Simulation summary

compound	case	functional	remark	result
β-Si3N4(0001) with 6.0 NH2 and 6.0 NH per nm²	band of the bend of NH bonded to two Si (mixed with the antisymmetric Si-N stretch of NH bonded to two Si; the higher in wavenumber of 2 such; 2 modes per cell) at the reacting site after the step N-H* + HfCl4 → N-HfCl3* + HCl, 1.5 nm² cell	PBEsol	not checked against measurements; the product may have lower forms; rough, from few k-points	IR intensity per cell summed over both in-plane directions 500 km/mol
otherwise hydrogen-covered silicon (110) face	band of the Si-H stretch of SiH bonded to Ge and two Si (one mode per cell) beside the reacting site before the step SiH2Cl2(g) → SiH2Cl* + Cl* (at two bonded surface atoms (bare Si and bare Ge)), 1.3 nm² supercell	PBEsol	not checked against measurements; rough, from few k-points	IR intensity per cell summed over both in-plane directions 78 km/mol
Ge(100)-(2×1), with one SH and one H on each dimer, and every SH on the same side of the row	band of the rock of CH3 bonded to Si (mixed with the antisymmetric Si-C stretch of CH3 bonded to Si; bend of SH bonded to Ge; the 2nd highest in wavenumber of 3 such; 2 modes per cell) at the reacting site after the step S-H* + SiMe3(NMe2) → S-SiMe3* + HNMe2, 1.3 nm² cell	PBEsol	not checked against measurements; the product may have lower forms	IIR per cell (E ⊥ surface) 0.9 km/mol
α-cristobalite SiO2(101) with 4.9 single silanols per nm²	band of the bend of OH bonded to Si (the 2nd highest in wavenumber of 6 such; one mode per cell) at the reacting site before the step Si-O-H* + HfCl4 → Si-O-HfCl3* + HCl (earlier: SiCl4 binds at O-H and loses Cl as HCl, then H2O replaces the grafted group's Cl with OH, releasing HCl (three times)), 1.6 nm² cell	PBEsol	not checked against measurements; rough, from few k-points	IR intensity per cell summed over both in-plane directions 270 km/mol
hydroxylated (0001) surface of α-Al2O3 at a bridging OH coverage of 15.3 nm⁻²	band of the O-H stretch of hydrogen-bonded OH bonded to two Al (the higher in wavenumber of 2 such; one mode per cell) at the reacting site after the step O-H* + O-HfCl3* → (O)2HfCl2* + HCl (earlier: HfCl4 binds at O-H and loses Cl as HCl), 1.4 nm² supercell	r²SCAN+rVV10	not checked against measurements; the product may have lower forms	IIR per cell (E ⊥ surface) 0.0 km/mol
Si0.5Ge0.5(100) dimer row with OH on Si and H on Ge in every dimer, alternating side to side	band of the Si-O stretch of OH bonded to Si (mixed with the bend of OH bonded to Si; motion of the slab's own bonds; the lower in wavenumber of 2 such; 2 modes per cell) at the reacting site before the step O-H* + Hf(NMe2)4 → O-Hf(NMe2)3* + HNMe2, 1.2 nm² supercell	PBEsol	not checked against measurements; one random arrangement of the alloy	IIR per cell (E ⊥ surface) 150 km/mol
Ir(111), with a quarter layer of O in fcc hollows (2×2)	band of the scissor of CH2 bonded to two C (the higher in wavenumber of 2 such; one mode per cell) at the reacting site after the step Ru(EtCp)2 → C14H17Ru* + H* (Ru(EtCp)2 dissociates at a C-H bond of an ethyl's CH3), 1.0 nm² cell	rev-vdW-DF2	not checked against measurements; the product may have lower forms	IIR per cell (E ⊥ surface) 0.3 km/mol
hydroxylated m-HfO2(-111) surface (OH coverage: 2.3 nm⁻² terminal, 2.3 nm⁻² bridging)	band of the symmetric Al-C stretch of CH2 bonded to Al and C (mixed with the Hf-O stretch of OH bonded to Al and Hf; one mode per cell) at the reacting site after the step O-H* + AlEt3 → O-AlEt2* + C2H6, 1.3 nm² supercell	rev-vdW-DF2	not checked against measurements; the product may have lower forms	IIR per cell (E ⊥ surface) 0.0 km/mol
amorphous InGaZnO4 with 6.9 OH per nm²	band of the C-C stretch of CH3 bonded to C (mixed with the O-C stretch of CH bonded to two C and O; the lower in wavenumber of 2 such; one mode per cell) at the reacting site before the step O-AlMe(OiPr)* + H2O → O-Al(OH)(OiPr)* + CH4 (earlier: AlMe2(OiPr) monomer binds at O-H and loses Me as CH4), 1.2 nm² cell	r²SCAN+rVV10	not checked against measurements; one small patch, and a learned potential made the glass	IIR per cell (E ⊥ surface) 26 km/mol
Ru(0001) with a (2×2) O adlayer at quarter-monolayer coverage in hcp hollows	band of the C-H stretch of CH3 bonded to Al and Ru (the lower in wavenumber of 2 such; one mode per cell) at the reacting site after the step AlMe3 → AlMe2* + Me*, 1.0 nm² supercell	r²SCAN+rVV10	not checked against measurements; the product may have lower forms	IIR per cell (E ⊥ surface) 1.1 km/mol
clean Mo(110)	band of the rock of CH3 bonded to N (the highest in wavenumber of 4 such; one mode per cell) at the reacting site before the step NMe2* → MeN=CH2* + H* (earlier: NMe2 is adsorbed alone), 1.1 nm² supercell	r²SCAN+rVV10	not checked against measurements	IIR per cell (E ⊥ surface) 5.9 km/mol
hydroxylated w-ZnO(0001) with a bridging OH density of 5.6 nm⁻²	band of the Hf-O stretch of O bonded to Hf and Zn (one mode per cell) at the reacting site after the step O-H* + HfCl4 → O-HfCl3* + HCl, 1.1 nm² supercell	rev-vdW-DF2	not checked against measurements; the slab has an unscreened polarization field; the product may have lower forms	IIR per cell (E ⊥ surface) 64 km/mol